Calculated properties

compound  space group  system  method  modulus of elasticity in shear [GPa]  E-modulus [GPa]
In2HfCl6  P21/c  -  r2SCAN+rVV10  6  15
TbMgAg  P-62m  -  DFT-PBE  16  45
MnFeCoGe  F-43m  -  DFT (r2SCAN)  97  251
CuAlS2  P3m1  -  DFT (r2SCAN)  39.2  104
Tl2MgSc4S8  P2/m  -  r2SCAN+rVV10  38  95
Hf₂Ga₇  P4/mmm  -  DFT-PBE  33  89
Heusler ScPd₂Sn  Fm-3m  -  DFT (r2SCAN)  38  103
Li2SiO3  C2/c  -  DFT-PBE  120  282
MgZn2-type YRu₂  -  spin-paired calculation  DFT (r2SCAN)  40  113
Pd₄Al  I4/m  -  DFT-PBE  36.4  102
VGa  P4/mmm  -  DFT (r2SCAN)  68  172
Si₆C₈N₃F₁₅  P3  -  r2SCAN+rVV10  33  83